DFT (PBE) gives TiSiGe (space group Pnma) a formation energy from the elements of -0.31 eV/atom.